Computed values

When CH$_3$OH* dissociation into CH$_3$* and OH* on Ru(10$\bar{1}$5) with 5.9 preadsorbed C$_2$H$_5$ per nm² (surface cell area 1.35 nm²) is calculated with RPBE//rev-vdW-DF2 (remark: the layer has a lower arrangement that the search missed; the search may have missed a lower arrangement of the layer), the transition-state level on the energy profile, with the gas-phase reactant as zero is 2.53 eV.

When the dissociation of adsorbed CH$_3$CH$_2$I into adsorbed C$_2$H$_5$ and I on Mo(110) at an EtCp precoverage of 2.3 nm⁻² (surface cell area 1.75 nm²) is calculated with r2SCAN+rVV10//rev-vdW-DF2 (remark: the same calculation in rev-vdW-DF2 missed its lab check on clean surfaces' barriers; the barrier may be too high, as the path starts above the reactants' lowest state; the barrier may be too low, as DFT didn't follow the whole path; any barrier to entering the layer is left out), the transition-state level on the energy profile, with the gas-phase reactant as zero is -0.62 eV.

When CoCl$_2$* → CoCl* + Cl* over Si-terminated CoSi$_2$(111) in the presence of 5.4 CH$_3$ per nm² (surface cell area 1.12 nm²) is calculated with optB88-vdW//rev-vdW-DF2 (remark: the same calculation in rev-vdW-DF2 missed its lab check on clean surfaces' barriers; the saddle has no imaginary mode on a rigid slab; the surface itself rearranges), the transition-state level on the energy profile, with the gas-phase reactant as zero is -3.41 eV and the change in transition-state energy from the clean surface, with both energies relative to the gas is -0.29 eV.

When RuH$_2$(PF$_3$)$_4$(ads) → RuH$_2$(PF$_3$)$_3$(ads) + PF$_3$(ads) on RuAl(100) (Al termination, H precoverage 13.6 nm⁻²) (surface cell area 1.61 nm²) is calculated with RPBE//rev-vdW-DF2 (remark: any barrier to entering the layer is left out; only an estimate, as no saddle converged), the transition-state level on the energy profile, with the gas-phase reactant as zero is 1.09 eV.

We ran optB88-vdW//rev-vdW-DF2 on the reaction AlH3(N(CH3)3)* → AlH3* + N(CH3)3* on Ir(111) precovered with 1.9 hfac per nm² (1.61 nm² cell, hfac: hexafluoroacetylacetonate) (remark: the same calculation in rev-vdW-DF2 missed its lab check on clean surfaces' barriers; the barrier may be too high, as the path starts above the reactants' lowest state; only an estimate, as no saddle converged; further bonds break past the saddle) and found that its transition-state level on the energy profile, with the gas-phase reactant as zero is -2.54 eV.

We ran rev-vdW-DF2 on the elementary step Ni(CO)$_4$* ⟶ Ni(CO)$_3$* + CO* on NiSi$_2$(111) (Si termination) precovered with 5.2 CH$_3$/nm² (surface cell area 1.15 nm²) (remark: this method missed its lab check on clean surfaces' barriers; any barrier to entering the layer is left out) and found that its transition-state level on the energy profile, with the gas-phase reactant as zero is 0.19 eV.

We ran RPBE//rev-vdW-DF2 on the reaction SiH3N(CH3)2* → N(CH3)2* + SiH3* on Si-terminated PtSi(011) (axes b < a < c) precovered with 3.8 PF3 per nm² (surface cell area 1.58 nm²) (remark: the barrier may be far too high, as the path may not begin at the reactant's lowest pose; counts from the reactant's rearranged layer; the top may be too high, as its layer is in a higher form than the reactant's; any barrier to entering the layer is left out) and found that its transition-state level on the energy profile, with the gas-phase reactant as zero is 1.25 eV.

When the reaction SiH2Cl2* → SiHCl2* + H* on Si-terminated TaSi2(10-12) precovered with 3.9 N(CH3)2 per nm² (1.53 nm² cell) is calculated with RPBE//rev-vdW-DF2 (remark: the layer rearranges into a higher form than its reference, and a lower one may exist; getting through the layer probably has a higher barrier), the transition-state level on the energy profile, with the gas-phase reactant as zero is 1.23 eV.